tetragonal MgAgCu [P4/nmm, tetragonal], Fe replacing Cu (Fe_Cu), 1 in 8 by SCAN+rVV10 → density of states within about 0.4 eV of the Fermi energy 0.322 states/eV per atom, spin polarisation near the Fermi level -15.15 %, net spin magnetization integrated over the cell 2.793 μB, maximum spin magnetic moment on a single atom 2.794 μB
(100)-oriented tetragonal BaRuRhP2 surface [I-4m2, tetragonal], 5.9 Å film by PET-MAD-S 1.6 (machine-learned potential) → surface energy γ 1.4 J/m²
cubic Ni2GeO4 [Fd-3m, cubic], Hf replacing Ni (Hf_Ni), 1 in 8 by DFT-r2SCAN (remark: doubtful: the moment doesn't fit the electron count, so bands are partly filled on this k-mesh) → net spin magnetization integrated over the cell 12.29 μB, maximum spin magnetic moment on a single atom 1.640 μB
orthorhombic Ca2Pd2Si [Fdd2, orthorhombic], Ta replacing Ca (Ta_Ca), 1 in 12 by SevenNet-0 (machine-learned potential) → energy of substitution 2.4 eV
triclinic ordered Hf0.5Zr0.5S0.75Se1.25 [P1, triclinic], As replacing Se (As_Se) (site 4 of 5), 1 in 10 by B1WC (remark: doubtful: a missing or small moment may come from starting with too little spin, or none) → calculated largest spacing between adjacent energy levels near the Fermi level 0.231 eV, calculated highest occupied to lowest unoccupied eigenvalue gap 0.000 eV, net spin magnetization integrated over the cell 0.000 μB, maximum spin magnetic moment on a single atom 0.000 μB
tetragonal MgLaPtGe2 [I-4m2, tetragonal], Co replacing Pt (Co_Pt), 1 in 5 by DFT-HSE06 → energy of substitution 2.6 eV
chalcopyrite ZnSiAs2 [I-42d], Co substituting for Zn, 1 in 8 by DFT-r2SCAN → net spin magnetization integrated over the cell 3 μB, maximum spin magnetic moment on a single atom 2.236 μB
monoclinic Ta2Pt3S2Se8 [C2/m, monoclinic] by r2SCAN+D3(BJ) → formation energy per atom -0.6 eV atom⁻¹
tetragonal V5CuSi2 [P-4m2, tetragonal] by GAM → calculated bandgap energy 0.0 eV
TiV5 [P2/m] by HISS (remark: doubtful: it relaxed to a cell whose proportions differ from the given one's by over 8%) → calculated bandgap energy 0.0 eV
monoclinic Cd3AsI3 [Pm, monoclinic], neutral interstitial He (He_i), 28-atom cell, from the pure elements by DFT-PBEsol → formation energy E_f 0.2 eV
CuCrGeS4 [C2/m] by SCAN+rVV10 → maximum spin magnetic moment on a single atom 2.816 μB
orthorhombic PtPdAg14 [Amm2, orthorhombic], neutral Ag monovacancy (V_Ag) (site 4 of 7), 32-atom cell, from the pure elements by DFT-HSE06 (remark: doubtful: it includes the strain energy of another functional's geometry) → formation energy E_f 0.7 eV
NiSe2 [I41/amd], (001) surface, 9.7 Å film by DFT-HSE06 → calculated bandgap energy 0.0 eV
monoclinic ordered In0.5Ga0.5S0.5Se0.5 [C2/m, monoclinic] by r2SCAN+D3(BJ)-ATM → calculated largest spacing between adjacent energy levels near the Fermi level 1.382 eV, calculated highest occupied to lowest unoccupied eigenvalue gap 1.382 eV
monoclinic LaAlTaNbO8 [P2, monoclinic] by SCAN (remark: doubtful: it includes the strain energy of another functional's geometry) → mixing energy relative to LaAlTa2O8 and LaAlNb2O8 in the P2 structure -1.739 meV/atom
γ-ZrH [P42/mmc], (101) surface, 5.4 Å film by WC (remark: doubtful: it includes the strain energy of another functional's geometry) → surface energy γ 1.7 J/m²
Cs4RuO4 [I4/m], (001) surface, 11.8 Å film by HSEsol (remark: not the ground state) → ionization energy 2.9 eV
Pd7CuAs2 [I4/mmm] by DFT-r2SCAN → density of states within about 0.4 eV of the Fermi energy 0.459 states/eV per atom
monoclinic Y2GeO5 [C2/c, monoclinic], P replacing Ge (P_Ge), 1 in 4 by DFT-HSE06 → calculated largest spacing between adjacent energy levels near the Fermi level 5.689 eV, calculated highest occupied to lowest unoccupied eigenvalue gap 0.000 eV
triclinic ordered W0.5Mo4.5Ge2Si [P1, triclinic] by r2SCAN+SOC → density of states within about 0.4 eV of the Fermi energy 0.603 states/eV per atom
(001)-oriented tetragonal ordered Mg0.2Cd0.8O surface [I4/m, tetragonal], 9.2 Å film by DFT-HSE06 → ⟨d_NN⟩ 2.210 Å, slab thickness between the outermost nuclei 6.943 Å, shortest interatomic contact 2.100 Å
CsZn4P3 [P4/mmm], Se substituting for P (8-fold site), 1 in 12 by r2SCAN+SOC (remark: doubtful) → energy of substitution 0.0 eV
rhombohedral ordered Hg0.25Zn0.75S0.75Se0.25 [R3m, rhombohedral], neutral Zn-on-Hg antisite defect (Zn_Hg), 32-atom cell by rev-vdW-DF2 → calculated largest spacing between adjacent energy levels near the Fermi level 0.828 eV, calculated highest occupied to lowest unoccupied eigenvalue gap 0.828 eV
tetragonal B3As2Sb [I-4m2, tetragonal], P replacing As (P_As), 1 in 10 by mTASK → calculated largest spacing between adjacent energy levels near the Fermi level 1.165 eV, calculated highest occupied to lowest unoccupied eigenvalue gap 1.165 eV
Cd2OS [I-42d], (110) surface, 7.7 Å film by DFT-r2SCAN → surface energy γ 0.6 J/m²
tetragonal K2LiScCl6 [I4/m, tetragonal] by DFT-PBEsol → VRH shear modulus G 11.88 GPa, aggregate Young's modulus Y (VRH) 30.86 GPa, single-crystal elastic constant C11 41.14 GPa, single-crystal elastic constant C12 13.74 GPa, single-crystal elastic constant C13 20.03 GPa
CoGe2, (100) film, about 7 Å thick by DFT-HSE06 → density of states within about 0.2 eV of the Fermi energy 0.415 states/eV per atom
ZrSnTe4 [Cmc21], sheet, 2 layers by rev-vdW-DF2 → directional harmonic mean hole mass ⟨1/m_h*⟩⁻¹ 0.412 m0
triclinic MnCr2Se4 [P-1, triclinic], neutral interstitial H (H_i), 28-atom cell by DFT-HSE06 → calculated largest spacing between adjacent energy levels near the Fermi level 1.151 eV, calculated highest occupied to lowest unoccupied eigenvalue gap 1.151 eV, net spin magnetization integrated over the cell 1 μB, maximum spin magnetic moment on a single atom 4.387 μB
BaMo2F8 [Immm] by PBEsol+DMFT (remark: not the ground state) → long-time d-shell moment in the paramagnet (maximum over sites) 2.883 μB, largest instantaneous d-shell magnetic moment 2.974 μB
(100)-oriented tetragonal Gd2Au2Sn surface [P4/mbm, tetragonal], 3.9 Å film by LDA+U → total magnetic moment per atom 2.9 Bohr magnetons per atom